DFT results

double perovskite Cs$_{2}$AgInF$_{6}$, substitutional O on the F site, dopant: O, 16.7%
functional: PBEsol0
calculated gap between filled and empty levels: 1.579 eV
net spin moment of the cell: 0.999 μB
largest spin moment on one atom: 0.487 μB

Sn$_{3}$SiGe$_{4}$ (Cm, #8), substitutional In on the Sn site (site 1 of 3), sublattice concentration 1/12
functional: PET-MAD-S 1.6 (machine-learned potential)
substitution energy: 0.07 eV